First-principles data

| Formula | System | Method | Remark | Result |
|---|---|---|---|---|
| α-cristobalite SiO$_{2}$(101) surface with 4.9 single silanol groups per nm² | Al atom (in C2H6AlO; bonded to O and C, and to 2 O of the surface) of the adsorbed product of the step O-AlMe2* + N2O → O-AlMe(OMe)* + N2 (earlier: AlMe3 monomer binds at O-H and loses Me as CH4), 0.61 nm⁻² coverage | PBEsol ΔSCF on r2SCAN+rVV10 geometries | not checked against measurements; the product may have lower forms | Al 2p3/2 CLS (ref. Al bonded to 3 C in TMAl gas) 0.09 eV |
| AlN (0001) face with adsorbed fluorine (F/top-layer Al atomic ratio = 0.75) | surface Al atom (bonded to 3 N and F; 1.8 Å below the adsorbate-free surface's top heavy atom; one of 2 alike) beside intact adsorbed H2S, 1.00 nm⁻² coverage | r2SCAN ΔSCF on r2SCAN+rVV10 geometries | its lab check passed, but had no case like this; the slab has an unscreened polarization field; the slab's own field lowers the top's lines by roughly 0.55 eV against the substrate's; a bond of the surface opens | Al 2p3/2 binding energy shift relative to the substrate peak 0.90 eV; initial-state part of BE(Al 2p3/2) − BE(substrate Al 2p3/2) 0.61 eV |